formula, symmetry, case, theory, result
bazirite (barium zirconium trisilicate), -, "ion: Cu, by: interstitial", the learned potential PET-MAD (on structures that it relaxed and DFT didn't), Cu interstitial migration energy E_m (machine learning interatomic potential) 0.93 eV; MLFF-predicted migration energy E_m for 3D diffusion of Cu_i 1.52 eV
normal spinel magnesium aluminium oxide, -, "ion: Cu, by: interstitial", the learned potential PET-MAD (on structures that it relaxed and DFT didn't), Cu interstitial migration energy E_m (machine learning interatomic potential) 0.07 eV; MLFF-predicted migration energy E_m for 3D diffusion of Cu_i 0.07 eV
monoclinic scandium oxide fluoride, -, "ion: Cu, by: interstitial", the learned potential PET-MAD (on structures that it relaxed and DFT didn't), Cu interstitial migration energy E_m (machine learning interatomic potential) 1.53 eV
orthorhombic lanthanum gallium oxide, -, "ion: Cu, by: interstitial", the learned potential PET-MAD (on structures that it relaxed and DFT didn't), Cu interstitial migration energy E_m (machine learning interatomic potential) 0.68 eV; MLFF-predicted migration energy E_m for 3D diffusion of Cu_i 0.84 eV
pyrochlore lanthanum stannate, -, "ion: Cu, by: interstitial", the learned potential PET-MAD (on structures that it relaxed and DFT didn't), Cu interstitial migration energy E_m (machine learning interatomic potential) 1.63 eV; MLFF-predicted migration energy E_m for 3D diffusion of Cu_i 1.63 eV
BaTiSi3O9, P-6c2, "ion: Cu, by: interstitial", the learned potential PET-MAD (on structures that it relaxed and DFT didn't), Cu interstitial migration energy E_m (machine learning interatomic potential) 1.19 eV; MLFF-predicted migration energy E_m for 3D diffusion of Cu_i 1.73 eV
AlGaO3, R-3, "ion: Cu, by: interstitial", the learned potential PET-MAD (on structures that it relaxed and DFT didn't), Cu interstitial migration energy E_m (machine learning interatomic potential) 1.92 eV; MLFF-predicted migration energy E_m for 3D diffusion of Cu_i 1.92 eV
benitoite-type BaSi4O9, -, "ion: Cu, by: interstitial", the learned potential PET-MAD (on structures that it relaxed and DFT didn't), Cu interstitial migration energy E_m (machine learning interatomic potential) 1.38 eV; MLFF-predicted migration energy E_m for 3D diffusion of Cu_i 1.45 eV